Computed values

Q: What does HSE06 on r2SCAN geometries give for an In atom (bonded to 5 O; to 6 O without the defect; 3.20 Å from the defect) at an O vacancy holding two H (charge 0; as two H on metals; the missing O was bonded to 2 In and 1 Zn; nearest metals In at 2.1 Å, In at 2.5 Å, Zn at 2.5 Å, Zn at 2.6 Å and Zn at 3.7 Å) in a-InGaZnO4 at a low density of 4.75 g/cm³ (remark: such values missed their lab check, which had only other elements; a learned potential made the glass)?
A: The ¹¹⁵In nuclear quadrupole coupling constant (C_Q) is 114 MHz.

Task: estimate the HSE06 on r2SCAN geometries result for an In atom (bonded to 5 O; 2.87 Å from the defect) at interstitial H (charge +1; as a hydroxyl; nearest metals In at 2.5 Å, In at 2.7 Å, In at 2.7 Å, In at 2.9 Å and Ga at 2.9 Å) in a-InGaZnO (In:Ga:Zn = 3:2:1) (remark: such values missed their lab check, which had only other elements; a learned potential made the glass).
Answer: ¹¹⁵In nuclear quadrupole coupling constant (C_Q) -297 MHz

Q: What does HSE06 on r2SCAN geometries give for an In atom (bonded to 4 O and 1 H; to 5 O without the defect; 2.05 Å from the defect) at an O vacancy holding one H (charge +1; as H on metal; the missing O was bonded to 3 In; nearest metals In at 2.1 Å, In at 2.2 Å, In at 2.6 Å, Zn at 3.3 Å and Zn at 3.5 Å) in a-InGaZnO (In:Ga:Zn = 3:1:2) (remark: such values missed their lab check, which had only other elements; a learned potential made the glass)?
A: The ¹¹⁵In nuclear quadrupole coupling constant (C_Q) is 299 MHz.

Task: estimate the LAK on r2SCAN geometries result for an In atom (bonded to 5 O; to 6 O without the defect; 3.41 Å from the defect) at interstitial H (charge -1; as a hydroxyl; nearest metals In at 2.7 Å, In at 2.9 Å, In at 2.9 Å, In at 3.0 Å and In at 3.2 Å) in amorphous In2O3 (a-In2O3) (remark: such values missed their lab check, which had only other elements; a learned potential made the glass; the structure isn't a minimum in HSE06; it may ionize in a larger cell; metals trap two of the electrons, and in HSE06 such forms are almost never as stable as charge +1; includes a lasting rearrangement of the glass).
Answer: ¹¹⁵In nuclear quadrupole coupling constant (C_Q) 222 MHz

Q: What does LAK on r2SCAN geometries give for an In atom (bonded to 5 O; to 6 O without the defect; 2.72 Å from the defect) at an O vacancy (charge +2; the missing O was bonded to 2 In, 1 Ga and 1 Zn; nearest metals In at 2.0 Å, Zn at 2.3 Å, Ga at 2.3 Å, In at 2.7 Å and In at 3.4 Å) in amorphous In-Ga-Zn oxide (In:Ga:Zn = 4:2:3) (remark: such values missed their lab check, which had only other elements; a learned potential made the glass; the structure isn't a minimum in HSE06)?
A: The ¹¹⁵In nuclear quadrupole coupling constant (C_Q) is 299 MHz.

Task: estimate the r2SCAN result for an In atom (bonded to 5 O; 3.78 Å from the defect) at an O vacancy holding two H (charge +2; as one H on metal and a hydroxyl; the missing O was bonded to 1 In and 3 Zn; nearest metals In at 2.0 Å, Zn at 2.1 Å, Zn at 2.3 Å, Zn at 2.8 Å and Zn at 3.1 Å) in a-InGaZnO (In:Ga:Zn = 3:1:1) (remark: such values missed their lab check, which had only other elements; a learned potential made the glass).
Answer: ¹¹⁵In nuclear quadrupole coupling constant (C_Q) 157 MHz and quadrupole asymmetry parameter η 0.80

Task: estimate the r2SCAN result for an In atom (bonded to 6 O; to 5 O without the defect; 3.84 Å from the defect) at an O vacancy (charge 0; the missing O was bonded to 4 In; nearest metals In at 1.7 Å, In at 1.9 Å, In at 2.1 Å, In at 2.6 Å and Zn at 3.2 Å) in a-InGaZnO (In:Ga:Zn = 5:1:3) (remark: such values missed their lab check, which had only other elements; a learned potential made the glass; it may ionize in a larger cell).
Answer: ¹¹⁵In nuclear quadrupole coupling constant (C_Q) -159 MHz and quadrupole asymmetry parameter η 0.33

Task: estimate the r2SCAN result for an In atom (bonded to 5 O; to 6 O without the defect; 3.84 Å from the defect) at an O vacancy holding one H (charge -1; as H on metal; the missing O was bonded to 2 In and 1 Ga; nearest metals Ga at 1.5 Å, In at 1.7 Å, In at 2.3 Å, Ga at 3.8 Å and In at 3.9 Å) in a-InGaZnO (In:Ga:Zn = 2:1:1) (remark: such values missed their lab check, which had only other elements; a learned potential made the glass; metals trap two of the electrons, and in HSE06 such forms are almost never as stable as charge +1).
Answer: ¹¹⁵In nuclear quadrupole coupling constant (C_Q) 270 MHz and quadrupole asymmetry parameter η 0.26

Task: estimate the LAK on r2SCAN geometries result for an In atom (neighbours O at 2.13, 2.13, 2.14 and 2.14 Å; H at 1.83 Å; nearest metal Zn at 3.16 Å; 1.83 Å from the defect) at interstitial H (charge -1; as H on metal; nearest metals In at 1.8 Å, Zn at 2.1 Å, In at 2.6 Å, Zn at 2.8 Å and In at 3.0 Å) in a-InGaZnO (In:Ga:Zn = 4:1:1) (remark: such values missed their lab check, which had only other elements; a learned potential made the glass; usually not the lowest form at this charge).
Answer: ¹¹⁵In nuclear quadrupole coupling constant (C_Q) -212 MHz and quadrupole asymmetry parameter η 0.81

Task: estimate the r2SCAN result for an In atom (bonded to 4 O at 2.05 to 2.14 Å) in amorphous In-Ga-Zn oxide (In:Ga:Zn = 2:3:1) (defect-free, quenched sample 1) (remark: such values missed their lab check, which had only other elements; a learned potential made the glass; the sign means little, as η is near 1).
Answer: ¹¹⁵In nuclear quadrupole coupling constant (C_Q) -193 MHz and quadrupole asymmetry parameter η 0.97

Task: estimate the LAK on r2SCAN geometries result for an In atom (bonded to 6 O; 2.04 Å from the defect) at an O vacancy (charge +2; the missing O was bonded to 1 In and 3 Ga; nearest metals In at 2.0 Å, Ga at 2.3 Å, Ga at 2.5 Å, Ga at 2.6 Å and Ga at 2.9 Å) in amorphous In-Ga oxide (In:Ga = 1:1) (remark: such values missed their lab check, which had only other elements; a learned potential made the glass).
Answer: ¹¹⁵In nuclear quadrupole coupling constant (C_Q) -209 MHz

Q: What does LAK on r2SCAN geometries give for an In atom (bonded to 5 O and 1 H; to 6 O without the defect; 2.08 Å from the defect) at an O vacancy holding one H (charge -1; as H on metal; the missing O was bonded to 3 In; nearest metals In at 1.9 Å, In at 2.2 Å, In at 2.4 Å, In at 2.5 Å and Ga at 3.6 Å) in amorphous In-Ga-Zn oxide (In:Ga:Zn = 5:1:6) (remark: such values missed their lab check, which had only other elements; a learned potential made the glass; it may ionize in a larger cell; metals trap two of the electrons, and in HSE06 such forms are almost never as stable as charge +1; includes a lasting rearrangement of the glass)?
A: The ¹¹⁵In nuclear quadrupole coupling constant (C_Q) is 241 MHz.